monoclinic HfO2(010) slab contacted on both sides by TiN(001), with a surplus of 7.5 O atoms nm⁻², Hf atom (bonded to 6 O at 1.99 to 2.17 Å; 2.0 Å from the defect's centre; 3.1 Å into the monoclinic HfO2(010) from the electrode's outer plane) at an O vacancy (4.1 Å into the monoclinic HfO2(010) from the electrode's outer plane) in a stack; LAK ΔSCF on r²SCAN geometries (remark: atoms' shifts narrowly missed their lab check; one small model of the interface; includes a wider rearrangement of the stack; atoms move off their sites; the defect has rebonded away from its first site; a lower structure may be missing; the oxide's binding energies are probably too high); Hf 4f BE shift vs. HfF4(g) (solid from E_F, gas from E_vac): -8.45 eV
TiN(111)/orthorhombic Hf0.5Zr0.5O2/TiN(111) stack with 5.6 additional O atoms per nm², Hf atom (bonded to 6 O at 2.05 to 2.40 Å and 1 N at 2.09 Å; 2.1 Å from the defect's centre; 2.8 Å into the orthorhombic Hf0.5Zr0.5O2 from the electrode's outer plane that the polarization points towards) at an O vacancy (1.5 Å outside the electrode's outer plane that the polarization points towards) in a stack; LAK ΔSCF on r²SCAN geometries (remark: atoms' shifts narrowly missed their lab check; one small model of the interface; the oxide has a head-to-head domain wall; includes a wider rearrangement of the stack; atoms move off their sites; a final state screened by an electron from the metal, up to 1 eV under the poorly screened one; the oxide's binding energies are probably too high); Hf 4f BE shift vs. HfF4(g) (solid from E_F, gas from E_vac): -8.49 eV